Crystal, Symmetry, Case, Functional, Result
Sr2CaIn3Bi6, C2/m, +3% shear strain between [001] and [010], DFT (PBEsol), lowest optical phonon frequency at Γ (imaginary shown as negative) 28.69 cm-1
monoclinic ordered LiMgIn0.5Ga0.5O3, C2, -, SG4, ⟨ε∞⟩ 3.877; static refractive index n(0) averaged over directions 1.969
β-SiC, -, +0.75% shear strain between [110] and [001], DFT (r2SCAN), mean distance to the closest neighbouring atom 1.882 Å; minimum first-shell coordination distance d_min of C 1.882 Å; largest C–ligand distance in the first coordination shell 1.890 Å
rhombohedral InSc3Cd2O8, R-3m, "-3.6% biaxial strain in the (0001) plane, other dimensions held", SevenNet-0 (machine-learned potential), total energy per atom referenced to zero strain 35.58 meV per atom; average of the two in-plane principal stresses (tension taken as positive) -12.36 GPa